DFT results

crystal; space group; system; method; remark; isotropic hyperfine parameter a for ²⁷Al [MHz]; ²⁷Al anisotropic hyperfine constant b (A∥ = a + 2b) [MHz]
α-Al₂O₃; R3̄c; Rh interstitial (Rhᵢ), charge +2, spin 1/2, about Ci symmetry, nucleus: Al with 6 O at 1.81 to 2.08 Å, 2.86 Å from the atom with the most spin, mean of 2 alike; HSE06; the isotropic part lacks core polarization; -1.69; 0.62
AlN; -; Ca-on-Al substitution (Ca_Al), charge +1, spin 1, about Cs symmetry, nucleus: Al with 4 N at 1.85 to 1.91 Å, 1.91 Å from the atom with the most spin, mean of 2 alike; PBEsol on HSE06 geometries; the isotropic part lacks core polarization; -9.42; 0.21